Calculated properties

Task: estimate the rVV10 result for Ti-site Ta (Ta_Ti) in HfTiSi₄ (space group P2/c, #13) (on 1 of 4 sublattice sites).
Answer: density of electronic states g(E) within roughly 0.4 eV on either side of the Fermi level 0.290 states/eV per atom